compound; method; remark; result
single copper adatom on Ru(0001) whose surface layer is a quarter Pb; DFT (PBEsol); the added element's arrangement is assumed; "d_min(adatom–Ru) at the lowest-energy adsorption site 2.52 angstrom; zad − z_top(clean) at the lowest-energy site 1.08 angstrom; Bader charge at the most stable site -0.02 e; adatom local spin magnetic moment, magnitude, by Hirshfeld analysis at the energetically most favorable site 0.00 μB"
one molybdenum adatom on a 1×1 commensurate ruthenium overlayer two atomic layers thick on Cu(111); DFT (PBEsol); "probably depends on the cell's size; the added element's arrangement is assumed"; "dTS(ad–Ru), shortest, lowest-barrier hop 2.40 angstrom; elevation above the unadsorbed surface's outermost atom at the activated state of the easiest hop 1.88 angstrom; Bader charge at the saddle point for the most favorable hop 0.52 e; absolute Hirshfeld spin moment of the adatom at the saddle point of the easiest hop 0.00 μB"